SiF<sub>3</sub>CH<sub>3</sub>(ads) → SiF<sub>2</sub>CH<sub>3</sub>(ads) + F(ads) on CoSi<sub>2</sub>(110) with mixed Co/Si termination | harmonic transition-state theory on rev-vdW-DF2 (remark: this method missed its lab check on barriers) | log10 k<sub>fwd</sub> (s⁻¹) at 200 °C 1.2 | log10 k<sub>fwd</sub> (s⁻¹) at 300 °C 3.1 | log10 k<sub>fwd</sub> (s⁻¹) at 400 °C 4.4 | log₁₀(k_−1/s⁻¹), reverse step, per site with θ = 1 for each reacting adsorbate, T = 300 °C 2.2 | log10 of the reactive sticking coefficient at 300 °C -10.1
cubic Y<sub>2</sub>O<sub>3</sub> (Ia-3), Ge<sub>Y</sub>-O<sub>i</sub> associate, charge +2, spin 1/2, on the Y site with 6 O at a mean 2.28 Å, about C1 symmetry, nucleus: O with 1 O at 1.44 Å and 3 Y at 2.25 to 2.39 Å, 3.45 Å from the atom with the most spin | HSE | ¹⁷O principal hyperfine coupling constant (smallest in magnitude) 1.86 MHz | principal component of A(¹⁷O) with the second-largest magnitude 3.64 MHz | oxygen-17 hyperfine interaction tensor eigenvalue farthest from zero -8.96 MHz | core-polarization contribution to the ¹⁷O isotropic hyperfine coupling constant 2.25 MHz
amorphous Ga-Zn oxide (Ga:Zn = 1:1), O atom (bonded to 2 Ga and 2 Zn; 2.86 Å from the defect) at an O vacancy holding two H (charge +2; as one H on metal and a hydroxyl; the missing O was bonded to 1 Ga and 2 Zn; nearest metals Ga at 1.7 Å, Zn at 2.1 Å, Zn at 2.1 Å, Zn at 2.9 Å and Zn at 3.8 Å) | r²SCAN (remark: not checked against measurements; a learned potential made the glass; without the cell's charged background, about 0.2 eV higher per unit of positive charge; with the core hole its sign may differ) | initial-state O 1s core-level binding energy shift relative to the O average in the defect-free film 0.91 eV | O 1s binding energy shift in the initial-state approximation, relative to the same atom without the defect 0.39 eV
a-InGaZnO (In:Ga:Zn = 1:4:1), Zn atom (bonded to 3 O; to 4 O without the defect; 3.62 Å from the defect) at interstitial H (charge -1; as H on metal; nearest metals Zn at 1.8 Å, In at 1.9 Å, Ga at 2.9 Å, Zn at 2.9 Å and In at 3.1 Å) | r²SCAN (remark: such values missed their lab check; a learned potential made the glass; usually not the lowest form at this charge) | zinc-67 quadrupolar coupling C_Q -46.6 MHz | electric-field-gradient (EFG) asymmetry η 0.62
a-InGaO (In:Ga = 1:5), O atom (bonded to 3 Ga; 2.23 Å from the defect) at an O vacancy holding one H (charge -1; as H on metal; the missing O was bonded to 1 In and 2 Ga; nearest metals Ga at 1.6 Å, In at 1.7 Å, Ga at 2.2 Å, Ga at 3.3 Å and In at 3.4 Å) | HSE06 on r2SCAN geometries (remark: such values missed their lab check; a learned potential made the glass; metals trap two of the electrons, and in HSE06 such forms are almost never as stable as charge +1; includes a lasting rearrangement of the glass) | ¹⁷O NMR quadrupolar coupling parameter C_Q 4.87 MHz
α-cristobalite SiO<sub>2</sub>(101) with a single-silanol density of 4.9 nm⁻², plus 4.9 HF/nm², recoil ejection of F from the surface, kick along the outward normal to the F atom, which has no covalent bonds to the surface and lies 1.97 Å below the highest atom, 1.63 nm² cell at 0 K, one trajectory after a recoil of 3.608 eV, the departing fragment being the kicked atoms with any ligands that hung on them, less any that have broken away | r2SCAN molecular dynamics (remark: may be off, as the trajectory didn't conserve energy well) | force opposing the fragment's departure at 8.79 fs 4.99 eV/Å | force opposing the fragment's departure at 23.79 fs -0.27 eV/Å | force opposing the fragment's departure at 39.16 fs 0.51 eV/Å | force opposing the fragment's departure at 53.6 fs 4.68 eV/Å | force opposing the fragment's departure at 68.94 fs -0.53 eV/Å | force opposing the fragment's departure at 84.17 fs -0.65 eV/Å
ordered Hf<sub>0.5</sub>Zr<sub>0.5</sub>O<sub>2</sub> (Pc), W<sub>Hf</sub>-H<sub>i</sub> associate, net spin 1 μB at charge -2 and 0 μB at charge -3, in a metastable form at charge -2 | HSE06 + one-dimensional multiphonon theory (remark: such values missed their lab check badly, and real capture can be far faster) | σ<sub>n</sub>(T = 300 K) for direct multiphonon capture of an electron at a defect of charge -2 5.6e-18 cm² | σ<sub>n</sub>(T = 150 K) for direct multiphonon capture of an electron at a defect of charge -2 6e-19 cm² | σ<sub>n</sub>(T = 450 K) for direct multiphonon capture of an electron at a defect of charge -2 1.4e-17 cm² | electron capture coefficient C<sub>n</sub> at 300 K by direct multiphonon capture, initial charge state -2 4.8e-11 cm³/s | activation energy of the electron capture cross-section near 300 K, charge state -2 0.07 eV
a-InZnO (In:Zn = 1:5), Zn atom (bonded to 3 O; to 4 O without the defect; 2.33 Å from the defect) at an O vacancy (charge 0; the missing O was bonded to 1 In and 3 Zn; nearest metals Zn at 1.6 Å, Zn at 2.1 Å, Zn at 2.3 Å, In at 2.6 Å and Zn at 3.3 Å) | r²SCAN (remark: such values missed their lab check; a learned potential made the glass) | zinc-67 quadrupolar coupling C_Q 52.3 MHz | electric-field-gradient (EFG) asymmetry η 0.64
gaseous Co(acac)(C2H4), name: (acetylacetonato)(ethylene)cobalt | ωB97X-D3(BJ) | Hirshfeld atomic charge of Co 0.29 e | net Hirshfeld charge on the acetylacetonato ligand -0.26 e | stockholder (Hirshfeld) charge on the coordinated ethene -0.03 e | Co Hirshfeld spin population 2.04 | Hirshfeld ρ<sub>s</sub>(acac) 0.07 | Hirshfeld spin population on the ethylene ligand -0.11
w-AlN, Be<sub>Al</sub>-Si<sub>Al</sub> associate, charge 0, C1 symmetry | HSE06 at r2SCAN's lattice | average distance between the defect Si atom and 4 neighboring N atoms 1.776 Å | average distance between the defect Be atom and 3 neighboring N atoms 1.797 Å
few-layer WS<sub>2</sub> (N = 5) with AbA BcB CaC BcB CaC stacking, sites lettered from the bottom, anions in capitals | optB86b-vdW (remark: not checked against measurements; this method probably binds layers somewhat too strongly) | binding energy per interface between layers 25.10 meV/Å²
a-InZnO (In:Zn = 1:1), In atom (neighbours O at 2.13, 2.14, 2.19, 2.23 and 2.29 Å; H at 1.95 Å; nearest metal Zn at 3.12 Å; 1.94 Å from the defect) at an O vacancy holding two H (charge 0; as two H on metals; the missing O was bonded to 3 In; nearest metals In at 1.9 Å, In at 2.3 Å, In at 2.4 Å, Zn at 3.2 Å and Zn at 3.3 Å) | LAK ΔSCF on r2SCAN geometries (remark: not checked against measurements; a learned potential made the glass; includes a lasting rearrangement of the glass) | core-electron binding energy shift ΔCEBE of In 3d from the In mean in the defect-free film -0.11 eV
TiSi2 (Cmcm), dissolved Al, rich limits set by the pure elements or spontaneous vacancies, ignoring other compounds | r²SCAN (remark: this method missed its lab check) | equilibrium activation energy Q for diffusion via Si vacancies in the Ti-rich limit, measured from its lowest-energy site 0.92 eV | activation energy for Si-vacancy-mediated diffusion at equilibrium under Si-rich conditions, referenced to the most stable site 1.63 eV
pristine rutile GeO<sub>2</sub>(110), etch step *GeCl2 + HCl(g) → *GeCl2-Cl + H (on 1 O) (HCl splitting its H-Cl bond; once the site has reacted with 2 HCl), 1.07 nm² cell | RPBE//r2SCAN+rVV10 (remark: not checked against measurements; sensitive to the slab's thickness) | E<sub>a</sub> (from the adsorbed state) 0.99 eV | relative TS energy (separated reactants = 0) 1.04 eV | effective barrier (largest energy rise from an earlier to a later state along the pathway) 1.04 eV
orthorhombic HfO<sub>2</sub> (Pca2<sub>1</sub>), La<sub>Hf</sub>-H<sub>i</sub> associate, charge -2, C1 symmetry, local vibrational mode: the 2nd highest of 3 | RPBE at r2SCAN's lattice | harmonic vibrational frequency 1136 1/cm
reaction 2 Ni(dmap)2(g) + 13 Al(CH3)2Cl(g) → Ni2Al3(s) + 7/2 Al(dmap)(CH3)2(g) + 1/2 Al(dmap)Cl2(g) + 6 Al(CH3)Cl2(g) + 13/2 C2H2(g) + 13 H2(g), dmap: 1-dimethylamino-2-propoxide | RPBE//rev-vdW-DF2 (remark: this method missed its lab check, putting depositions too far uphill) | ΔE<sub>rxn</sub> (electronic) 10.93 eV | reaction Gibbs energy at 200 °C with all gaseous species at partial pressures of 1 bar 1.32 eV | reaction Gibbs energy at 300 °C with all gaseous species at partial pressures of 1 bar -0.18 eV | reaction Gibbs energy at 400 °C with all gaseous species at partial pressures of 1 bar -1.72 eV
monoclinic InGaZnO<sub>4</sub> (P2/m), W<sub>In</sub>-O<sub>i</sub> associate, with its cations ordered, on the In site with 6 O neighbours at a mean 2.19 Å, net spin 0 μB at charge +1 and 1 μB at charge 0, in a metastable form at charge +1 | DD-r2SCAN (remark: such barriers missed their lab check, and real ones can be far lower) | classical electron capture barrier at charge +1 from the configuration coordinate diagram 0.01 eV | Marcus barrier height for electron trapping at the defect with charge +1 0.01 eV | classical barrier for hole capture at charge state 0 (configuration-coordinate diagram) 1.31 eV | Marcus hole-capture barrier, q = 0 1.05 eV
AlAs (F-43m) with Te on 6.25% of the As sites (1.4×10²¹ cm⁻³), periodic array of neutral dopants, at the undoped r2SCAN lattice, no spin-orbit coupling | r²SCAN (remark: not checked against measurements) | ratio of free-electron concentration to dopant concentration 1
hexagonal Co (P6<sub>3</sub>/mmc), in shear on (0001) along [1-100], other stresses relaxed | r²SCAN | τ<sub>true</sub>(γ = 7.9%) 3.71 GPa | τ<sub>true</sub>(γ = 8.8%) 3.77 GPa | τ<sub>true</sub>(γ = 9.2%) 3.76 GPa | τ<sub>true</sub>(γ = 9.6%) 3.61 GPa
fluorinated α-Al2O3(0001), with 10.2 F per nm², ligand transfer F* + BCl3 → Cl* + BFCl2, which hands Cl to a top Al atom (originally bonded to 2 O and 2 F; already with 1 Cl in place of as many F), 1.37 nm² cell | ωB97M-V//r2SCAN+rVV10 (remark: not checked against measurements; the starting surface has a lower form) | binding energy of the reactant on the surface before reaction (negative if bound) -0.52 eV | E<sub>rxn</sub>, isolated reactants to isolated products 0.62 eV | reaction energy to the adsorbed products, referenced to the separated reactants, excluding desorption 0.27 eV | energy change on desorption of the gaseous product 0.34 eV
orthorhombic Hf<sub>0.5</sub>Zr<sub>0.5</sub>O<sub>2</sub> slab between the (111) surfaces of two TiN electrodes, O atom (bonded to 1 Zr at 2.02 Å and 3 Ti at 2.07 to 2.12 Å; 2.9 Å from the defect's centre; 1.1 Å outside the electrode's outer plane that the polarization points towards) at Cl on O's site (1.6 Å into the orthorhombic Hf0.5Zr0.5O2 from the electrode's outer plane that the polarization points towards) in a stack | LAK ΔSCF on r2SCAN geometries (remark: atoms' shifts narrowly missed their lab check; one small model of the interface; includes a wider rearrangement of the stack; atoms move off their sites; the stack's own moments are left out; the shift's zero is unsure by a few tenths of an eV) | ΔBE O 1s vs. the mean reference line at 3 to 5.5 Å from the metal in pristine o-Hf<sub>0.5</sub>Zr<sub>0.5</sub>O<sub>2</sub> -0.21 eV
a-InGaO (In:Ga = 1:1), In atom (bonded to 5 O at 2.07 to 2.25 Å) (the lower in coupling of 2 such), defect-free, quenched sample 8 | HSE06 on r2SCAN geometries (remark: such values missed their lab check, which had only other elements; a learned potential made the glass; the sign means little, as η is near 1) | indium-115 quadrupolar coupling C_Q 275 MHz
ZnS (F-43m), in tension along [111], other stresses relaxed | RPBE (remark: not checked against measurements) | engineering strain corresponding to the ideal tensile strength 11.2 %
hexagonal TaSi<sub>2</sub> (P6<sub>2</sub>22), free-standing [2-1-10] nanowire (d = 0.83 nm), 18 atoms per repeat, as Ta6Si12, 300 K, current along the wire | PBEsol + non-self-consistent spin-orbit coupling on rescaled r2SCAN geometries (remark: not checked against measurements; partly reconstructed from the ideal cut; very sensitive to the Fermi level) | ballistic Landauer conductance at μ − E<sub>F</sub> = -0.2 eV 3.77 G₀ | ballistic Landauer conductance at μ − E<sub>F</sub> = -0.1 eV 4.36 G₀ | ballistic Landauer conductance at μ − E<sub>F</sub> = +0.1 eV 2.26 G₀ | ballistic Landauer conductance at μ − E<sub>F</sub> = +0.2 eV 2.67 G₀
bare Ta(110) substrate, ordered monolayer of the thiol C11H24OS (R-SH → RS* + ½ H2, R = 11-hydroxyundecyl), 5.21 molecules per nm², 2 per cell | r2SCAN+rVV10 on rev-vdW-DF2 geometries (remark: not checked against measurements) | ΔE<sub>rxn</sub> per molecule (vs uncoated surface + gas, negative if favourable) -3.91 eV | substrate work function before coating 5.02 eV
rearranged form of amorphous Si3N4 with F and NH, one impact of a neutral 50 eV Ar atom, incident at 75° from the normal, on a line that passes 0.80 Å from H 0.7 Å above the top and 1.53 Å from N at the top, slab at 0 K, depths below the host's highest atom, negative above it | r2SCAN molecular dynamics (remark: one trajectory, not a mean; a learned potential made the glass) | depth of the projectile at t = 0.8 fs -2.16 Å | depth of the projectile at t = 5 fs -1.99 Å | depth of the projectile at t = 9.2 fs -1.83 Å | depth of the projectile at t = 13.5 fs -1.67 Å | depth of the projectile at t = 18.2 fs -1.54 Å | depth of the projectile at t = 22.9 fs -1.49 Å
amorphous In-Ga oxide (In:Ga = 1:2), O atom (bonded to 1 In and 2 Ga; 2.87 Å from the defect) at an O vacancy with one H 2.3 Å away (charge -1; as H on metal; the missing O was bonded to 1 In and 3 Ga; the metals nearest to the vacant site are Ga at 1.6 Å, Ga at 1.7 Å, Ga at 2.3 Å, In at 2.7 Å and Ga at 3.3 Å) | HSE06 on r2SCAN geometries (remark: such values missed their lab check; a learned potential made the glass; metals trap two of the electrons, and in HSE06 such forms are almost never as stable as charge +1) | ¹⁷O NMR quadrupolar coupling parameter C_Q 5.94 MHz
V_O near the a-Al<sub>2</sub>O<sub>3</sub>/bixbyite-In<sub>2</sub>O<sub>3</sub>(001) interface, 0.0 Å into the amorphous Al2O3 from interface 2, at a site bonded to 2 Al + 2 In, Fermi level at the VBM of bixbyite In2O3, against O2 molecules | HISS (remark: one site in one model; the defect moves or rebonds away from this site; not converged with the cell's size; not checked against measurements) | formation energy of the 0 charge state 4.94 eV
the reaction CH3OH* → CH3O* + H* on Ru(10-15) precovered with 8.9 CO per nm², 1.35 nm² cell | optB88-vdW//rev-vdW-DF2 (remark: the same calculation in rev-vdW-DF2 missed its lab check on clean surfaces' barriers; the layer rearranges into a higher form than its reference, and a lower one may exist; the search may have missed a lower arrangement of the layer) | transition-state energy relative to the adsorbed reactant 0.62 eV | reverse barrier referenced to the products adsorbed separately 0.99 eV | transition-state energy relative to that on the clean surface, both referenced to the gas phase 0.25 eV
cubic Cu (Fm-3m), solute element Mg at the (111)-oriented free surface, unreconstructed, with the A step (close-packed, with a square microfacet), on the vicinal (557) surface with terraces 12.4 Å wide, one Mg per 7.6 Å of step, with Mg in place of a top-layer Cu atom at the step's foot | GGA-PBEsol | height relative to the unrelaxed step edge -1.62 Å | lateral position relative to the bulk-terminated step edge (lower-terrace side positive) 1.59 Å | d<sub>min</sub>(Mg-Cu) 2.53 Å
wurtzite GaN, Pt<sub>i</sub> center, charge +3, spin 1/2, about C1 symmetry, nucleus: Pt with 6 N at 2.05 to 2.40 Å and 4 Ga at 2.40 to 2.71 Å, part of the defect and with the most spin | PBEsol on HSE06 geometries (remark: this charge is never the stable one) | spin density integrated over the atom's Voronoi cell 0.418 electrons
the reaction Si3H8* → SiH3SiH2* + SiH3* on Si-terminated NiSi2(111) precovered with 15.6 Ni per nm², 1.15 nm² cell | harmonic transition-state theory on optB88-vdW//rev-vdW-DF2 (remark: the same calculation in rev-vdW-DF2 missed its lab check on clean surfaces' barriers; the barrier may be far too high, as the path may not begin at the reactant's lowest pose; the saddle is mainly another motion than the bond's breaking) | log₁₀(k_−1/s⁻¹), reverse step, per site with θ = 1 for each reacting adsorbate, T = 300 °C 0.0 | log10 of the reactive sticking coefficient at 300 °C 0.0